Computed values

Within r2SCAN, F on O's site in wurtzite BeO (P63mc) (net spin 0 μB at charge -1 and 1 μB at charge -2) (remark: one charge is never the lowest (negative U); one charge would lose its carrier to a band; from an extrapolated curve; such values missed their lab check) is found to have a relaxation energy (charge -2, from the geometry of charge -1) of 1.57 eV and a Huang Rhys factor (charge -2, from the geometry of charge -1) of 22.

A beryllium-for-gallium substitution neighboring a calcium-for-gallium substitution in hexagonal gallium nitride (total spin moment of 0 μB in the 0 charge state and 1 μB in the -1 charge state) was studied in r2SCAN (remark: from an extrapolated curve; such values missed their lab check), where its relaxation energy (charge 0, from the geometry of charge -1) equals 0.77 eV and its relaxation energy (charge -1, from the geometry of charge 0) equals 3.13 eV.

Within HISS, an indium vacancy neighboring an interstitial hydrogen atom in IGZO (No. 10) (with an ordered cation distribution, In sublattice site surrounded by 6 O at 2.19 Å on average, net spin moment 1 μB when the charge is -1 and 0 μB when it is -2) (remark: such values missed their lab check) is found to have a relaxation energy (charge -1, from the geometry of charge -2) of 1.26 eV, a Huang Rhys factor (charge -1, from the geometry of charge -2) of 40, an effective phonon energy (charge -1, along the -1/-2 configuration coordinate) of 28 meV, a relaxation energy (charge -2, from the geometry of charge -1) of 1.37 eV, a Huang Rhys factor (charge -2, from the geometry of charge -1) of 38 and an effective phonon energy (charge -2, along the -1/-2 configuration coordinate) of 33 meV.

Within HSE06, lithium at a substitutional site in carbon (No. 227) (total spin moment of 1 μB in the -2 charge state and 0 μB in the -3 charge state) (remark: an unsure charge correction; such values missed their lab check) is found to have a relaxation energy (charge -2, from the geometry of charge -3) of 0.19 eV, a Huang Rhys factor (charge -2, from the geometry of charge -3) of 2.8, an effective phonon energy (charge -2, along the -2/-3 configuration coordinate) of 68 meV, a relaxation energy (charge -3, from the geometry of charge -2) of 0.25 eV, a Huang Rhys factor (charge -3, from the geometry of charge -2) of 2.9 and an effective phonon energy (charge -3, along the -2/-3 configuration coordinate) of 87 meV.

An interstitial tantalum atom in sapphire (alumina) (M_tot = 0 μ_B at q = +3, M_tot = 1 μ_B at q = +2, metastable state at q = +2) was studied in HSE06 (remark: one charge is never the lowest (negative U); it has rearranged away from the named sites; such values missed their lab check), where its relaxation energy (charge +3, from the geometry of charge +2) equals 1.17 eV, its Huang Rhys factor (charge +3, from the geometry of charge +2) equals 18, its effective phonon energy (charge +3, along the +3/+2 configuration coordinate) equals 55 meV, its relaxation energy (charge +2, from the geometry of charge +3) equals 1.13 eV, its Huang Rhys factor (charge +2, from the geometry of charge +3) equals 17 and its effective phonon energy (charge +2, along the +3/+2 configuration coordinate) equals 54 meV.

A fluorine-for-oxygen substitution in α-quartz germanium dioxide (total spin moment of 0 μB in the +1 charge state and 1 μB in the 0 charge state) was studied in r2SCAN (remark: one charge is never the lowest (negative U); such values missed their lab check), where its relaxation energy (charge +1, from the geometry of charge 0) equals 2.27 eV.

Al on Si's site next to Ge on Si's site in 4H-SiC (P63mc) (on the hexagonal site of Si and the hexagonal site of Si, net spin 1 μB at charge 0 and 0 μB at charge -1) was studied in DD-r2SCAN (remark: the pair isn't bound at some charges; such values missed their lab check), where its relaxation energy (charge 0, from the geometry of charge -1) equals 0.15 eV, its Huang Rhys factor (charge 0, from the geometry of charge -1) equals 2.0, its effective phonon energy (charge 0, along the 0/-1 configuration coordinate) equals 51 meV, its relaxation energy (charge -1, from the geometry of charge 0) equals 0.21 eV, its Huang Rhys factor (charge -1, from the geometry of charge 0) equals 2.5 and its effective phonon energy (charge -1, along the 0/-1 configuration coordinate) equals 65 meV.

Within r2SCAN, S on O's site in rutile SnO2 (P42/mnm) (net spin 0 μB at charge +6 and 1 μB at charge +5, in a metastable form at charge +5) (remark: it has rearranged away from the named sites; one charge is never the lowest (negative U); the same atoms are lower as another defect; an unsure charge correction; from an extrapolated curve; such values missed their lab check) is found to have a relaxation energy (charge +5, from the geometry of charge +6) of 1.74 eV and a Huang Rhys factor (charge +5, from the geometry of charge +6) of 67.